Computed values

r2SCAN with HSE06 band edges gives a substitutional F impurity at the O site in TlVO(SO₄)₂ (P2₁2₁2₁, no. 19) (site 4a at 0.21 0.23 0.62, in the growth that favours it most) (remark: further charges may be stable) a formation energy for E_F in the middle of the band gap of -0.02 eV.
r2SCAN+rVV10 with HSE06 band edges predicts that Tm on K's site in K3OI (Pm-3m) (in the growth that favours it most) (remark: further charges may be stable) has a formation energy for E_F in the middle of the band gap of 3.88 eV.
r2SCAN with HSE06 band edges predicts that a substitutional Al impurity at the Si site in HfSiO₄ (I4₁/amd, no. 141) (in the growth that favours it most) (remark: further charges may be stable) has a formation energy for E_F in the middle of the band gap of -0.33 eV.
r2SCAN+rVV10 with HSE06 band edges predicts that a substitutional Zr impurity at the Sc site in ScSbSe₃ (R3m, no. 160) (in the growth that favours it most) (remark: further charges may be stable) has a formation energy for E_F in the middle of the band gap of 0.38 eV.
r2SCAN with HSE06 band edges predicts that Sn on Bi's site in gamma-BiB3O6 (P21/c) (in the growth that favours it most) has a formation energy for E_F in the middle of the band gap of 1.08 eV.
r2SCAN with HSE06 band edges predicts that the O vacancy in La₂MgO₄ (I4/mmm, no. 139) (site 4e at 0 0 0.18, in the growth that favours it most) (remark: further charges may be stable; The perfect crystal gains by a distortion that a defect or a carrier set off in another calculation, so it is probably unstable at 0 K, and these numbers are for the undistorted form) has a formation energy for E_F in the middle of the band gap of -2.67 eV.
r2SCAN+rVV10 with HSE06 band edges predicts that a substitutional F impurity at the Te site in AgInGeTe₄ (I4̄, no. 82) (in the growth that favours it most) has a formation energy for E_F in the middle of the band gap of 1.35 eV.
r2SCAN+rVV10 with HSE06 band edges gives the C vacancy in C₁₄H₈Cu₂N₆O (C2/c, no. 15) (site 8f at 0.05 0.29 0.44, in equilibrium with the phases into which the crystal would decompose) (remark: further charges may be stable) a formation energy for E_F in the middle of the band gap of 2.04 eV.
r2SCAN with HSE06 band edges predicts that Al on Mg's site in Mg2Si2As3P (C2) (in the growth that favours it most) has a formation energy for E_F in the middle of the band gap of 0.42 eV.
r2SCAN with HSE06 band edges predicts that a substitutional Cr impurity at the Zn site in SrCaZnP₂ (Cmc2₁, no. 36) (in the growth that favours it most) has a formation energy for E_F in the middle of the band gap of 0.47 eV.
r2SCAN with HSE06 band edges gives a substitutional Si impurity at the N site in Ba₃P₆O₆N₈ (P3̄, no. 147) (site 6g at 0.02 0.33 0.4, in equilibrium with the phases into which the crystal would decompose) a formation energy for E_F in the middle of the band gap of 6.31 eV.
r2SCAN+rVV10 with HSE06 band edges predicts that a substitutional Re impurity at the Mo site in ordered W₀.₈₇₅Mo₀.₁₂₅Se₂ (P6̄m2, no. 187) (in the growth that favours it most) has a formation energy for E_F in the middle of the band gap of 0.77 eV.
r2SCAN with HSE06 band edges predicts that O on N's site in Sr2TaN3 (Cmc21) (site 8b at 0.14 0.2 0.53, in the growth that favours it most) (remark: further charges may be stable) has a formation energy for E_F in the middle of the band gap of -0.22 eV.
r2SCAN with HSE06 band edges predicts that Mg on Ga's site in CuGaTeS (Cc) (in the growth that favours it most) has a formation energy for E_F in the middle of the band gap of 0.29 eV.
r2SCAN with HSE06 band edges gives a substitutional Ge impurity at the P site in RuSi₄P₄ (P1, no. 1) (site 1a at 0.34 0.23 0.76, in the growth that favours it most) a formation energy for E_F in the middle of the band gap of 0.93 eV.
r2SCAN with HSE06 band edges predicts that a substitutional Zn impurity at the Mg site in antifluorite Mg₂Ge (in the growth that favours it most) has a formation energy for E_F in the middle of the band gap of 0.21 eV.
r2SCAN+rVV10 with HSE06 band edges gives a Te-on-Bi antisite in BiIn₃Te₆ (P2₁/m, no. 11) (in the growth that favours it most) (remark: further charges may be stable) a formation energy for E_F in the middle of the band gap of 0.12 eV.
r2SCAN+rVV10 with HSE06 band edges predicts that Ba vacancy in BaYAgSe3 (Cmcm) (in the growth that favours it most) (remark: further charges may be stable) has a formation energy for E_F in the middle of the band gap of 0.12 eV.
r2SCAN with HSE06 band edges predicts that a substitutional La impurity at the Sr site in Sr₃O(CO₄) (I4/mcm, no. 140) (site 8h at 0.18 0.68 0, in the growth that favours it most) (remark: further charges may be stable) has a formation energy for E_F in the middle of the band gap of 1.05 eV.
r2SCAN with HSE06 band edges predicts that a substitutional Cl impurity at the O site in Bi₄V₂O₁₁ (P1̄, no. 2) (site 2i at 0.02 0.76 0.49, in the growth that favours it most) (remark: further charges may be stable) has a formation energy for E_F in the middle of the band gap of 1.18 eV.
r2SCAN with HSE06 band edges gives an O self-interstitial in ordered Sr₀.₅Ca₀.₅O (I4₁/amd, no. 141) (in the growth that favours it most) a formation energy for E_F in the middle of the band gap of 1.68 eV.
r2SCAN with HSE06 band edges predicts that a H interstitial defect in Ca₄Al₆O₁₃ (I4̄3m, no. 217) (in the growth that favours it most) has a formation energy for E_F in the middle of the band gap of 0.71 eV.
r2SCAN+rVV10 with HSE06 band edges gives a substitutional As impurity at the Se site in PdSe₂ (P2₁/c, no. 14) (in the growth that favours it most) (remark: further charges may be stable) a formation energy for E_F in the middle of the band gap of 0.73 eV.
r2SCAN with HSE06 band edges gives the Ba vacancy in Ba₂Ga₆O₁₁ (Pnnm, no. 58) (site 4g at 0.03 0.15 0, in the growth that favours it most) (remark: further charges may be stable) a formation energy for E_F in the middle of the band gap of 2.00 eV.
r2SCAN with HSE06 band edges gives O vacancy in SrBiO3 (P21/c) (site 4e at 0.23 0.69 0.45, in equilibrium with the phases into which the crystal would decompose) (remark: further charges may be stable) a formation energy for E_F in the middle of the band gap of 1.08 eV.
r2SCAN+rVV10 with HSE06 band edges predicts that the Ti vacancy in Hf₂TiS₆ (C2/m, no. 12) (in the growth that favours it most) has a formation energy for E_F in the middle of the band gap of 2.48 eV.
r2SCAN+rVV10 with HSE06 band edges gives N on Se's site in Bi4Se3S3 (Pmc21) (site 2a at 0 0.05 0.71, in the growth that favours it most) (remark: further charges may be stable) a formation energy for E_F in the middle of the band gap of 2.86 eV.
r2SCAN with HSE06 band edges gives the As vacancy in PtSi₃As₂ (P1, no. 1) (site 1a at 0.94 0.56 0.59, in the growth that favours it most) (remark: further charges may be stable) a formation energy for E_F in the middle of the band gap of 2.52 eV.
r2SCAN+rVV10 with HSE06 band edges gives Sb vacancy in CdGa4Sb4Se (R3m) (site 3a at 0 0 0.95, in the growth that favours it most) (remark: further charges may be stable) a formation energy for E_F in the middle of the band gap of 2.00 eV.
r2SCAN with HSE06 band edges gives a substitutional Zr impurity at the Sc site in delafossite AgScO₂ (in equilibrium with the phases into which the crystal would decompose) (remark: further charges may be stable) a formation energy for E_F in the middle of the band gap of 1.01 eV.
r2SCAN with HSE06 band edges predicts that interstitial H in AgCuIn2S4 (I-42m) (in the growth that favours it most) has a formation energy for E_F in the middle of the band gap of 1.20 eV.
r2SCAN with HSE06 band edges gives Zr on La's site in rhombohedral LaGaO3 (R-3c) (in the growth that favours it most) (remark: further charges may be stable) a formation energy for E_F in the middle of the band gap of 1.37 eV.